Simulation summary

[SCAN] cesium rubidium vanadium nitride (CsRbV₂N₄) (F-43m) (remark: doubtful: the cell and its end members may not have kept one structure): mixing energy relative to RbVN₂ and CsVN₂ in the Fd-3m structure = -2.250 meV/atom